First-principles data

Q: What does DFT (LDA) give for LiZnCl3 (Cmc21, no. 36)?
A: The hole effective mass (harmonic mean over directions) is 1.196 m0.

Q: What does r2SCAN+D3(BJ)-ATM give for InAlS3 (Cmc21, no. 36)?
A: The hole effective mass (harmonic mean over directions) is 0.943 m0.